{"compound": "AlMe2Cl adsorbed on amorphous HfO2 with 6.7 OH per nm²", "system": "coverage 0.84 per nm², intact", "method": "r2SCAN+rVV10", "remark": "not checked against measurements; one small patch, and a learned potential made the glass; counts from the monomer, though the vapour can be largely dimers", "adsorption energy E_ads (negative = exothermic) [eV]": -2.18}
{"compound": "EtOH adsorbed on hydroxylated bixbyite In2O3(111), with 3.4 bridging OH per nm²", "system": "coverage 0.56 per nm², intact", "method": "ωB97M-V//r2SCAN+rVV10", "remark": "not checked against measurements", "adsorption energy E_ads (negative = exothermic) [eV]": -1.24}